formula & space group & functional & result \\
\hline
AlAs$_2$Sc & I$\bar{4}$2d & HSE & calculated energy gap 2.05 eV \\
EuAsO4 & Cmcm & r²SCAN & heat of formation -2.21 eV atom⁻¹ \\
Cs$_3$Sb$_2$Te$_3$ & R3 & r²SCAN+rVV10 & mean atomic volume 47.2 Å3/atom \\
Co$_7$O$_{10}$ & C2/m & r²SCAN+rVV10 & heat of formation -1.25 eV atom⁻¹ \\